| Compound | Case | Theory | Remark | ΔEB(Ga 2p) relative to the Ga average in the defect-free film (mean of 8 sites where the atom is Ga) [eV] | Lowest Ga 2p binding energy shift among 8 Ga sites with respect to the Ga average in the defect-free film [eV] | Highest Ga 2p core-level shift among 8 Ga sites, relative to the mean Ga 2p binding energy of the defect-free film [eV] | Site-to-site variation (1σ) in the Ga 2p core-level shift across the 8 sites where the atom in question is Ga [eV] |
|---|---|---|---|---|---|---|---|
| amorphous InGaZnO4 with a low mass density of 5.24 g cm⁻³ | nearest metal to an H on metal at an O vacancy holding two H (charge 0) | HSE06 ΔSCF on r²SCAN geometries | not checked against measurements; a learned potential made the glass; some sites include a lasting rearrangement of the glass | 0.12 | -0.10 | 0.28 | 0.16 |